When zinc-blende CdSe (F-43m) is calculated with GW (G₀W₀@PBE), the calculated band gap is 1.12 eV. In the lab, it shows a band gap of 1.7 eV (zincblende, 300 K). We ran r2SCAN on CO$_8$Si$_3$ (P3m1, no. 156) and found that its calculated band gap is 5.82 eV. When PZO (P4mm, no. 99) (+3.6% biaxial strain in the (100) plane, other dimensions held) is calculated with PBE, the calculated band gap is 2.14 eV. When Ni2GeSi (Pmn21) (-1% uniaxial strain along [010]) is calculated with PBEsol, the calculated band gap is 0.00 eV. When Ba3In2O5F2 (I4/mmm) is calculated with WC, the calculated band gap is 1.81 eV. When O$_9$PbSr$_2$Ti$_3$ (P4/mmm, no. 123) (at 4 GPa) is calculated with HSE06, the calculated band gap is 3.16 eV. When TiNbC2 (R-3m) (+1.8% shear strain between [1-100] and [11-20]) is calculated with PBE, the calculated band gap is 0.00 eV. When an atomically thin sheet of HfO$_3$TeZr (+2% uniaxial strain along a shortest lattice vector) is calculated with PBE, the calculated band gap is 0.79 eV. We ran HSE06@PBE on MoSe$_2$Te$_2$W (P3m1, no. 156) (-1% biaxial strain in the (0001) plane) and found that its calculated band gap is 1.01 eV. When Al$_3$As$_2$P (Imm2, no. 44) (-1% uniaxial strain along [010]) is calculated with HSE06@PBE, the calculated band gap is 2.05 eV. We ran PBEsol on C$_2$NZr$_3$ (P$\bar{3}$1m, no. 162) and found that its calculated band gap is 0.00 eV. When MnS (P63/mmc) (at 6 GPa) is calculated with LDA, the calculated band gap is 0.00 eV. When CdO$_2$Sn (P4mm, no. 99) is calculated with LDA (VWN), the calculated band gap is 0.50 eV. We ran PBE+D3 on trigonal Te (P3121) (-2.4% biaxial strain in the (0001) plane, other dimensions held) and found that its calculated band gap is 0.00 eV. As measured, unstrained Te (hexagonal, P3121) has a band gap of 0.33 eV. We ran PBE0 on CuPt-ordered InGaAs2 (R3m) (+3.6% biaxial strain in the (0001) plane, other dimensions held) (remark: doubtful: the run may have ended in a false, metastable or unconverged electronic or spin state) and found that its calculated band gap is 0.85 eV. Measurements on Ga0.5In0.5As (alloy, F-43m) find a band gap of 0.72 eV (polycrystal, 300 K, direct, n = 5e16 to 2.5e18 cm-3, photoconductivity). We ran PBE on an atomically thin sheet of Pb$_2$SSe and found that its calculated band gap is 1.46 eV.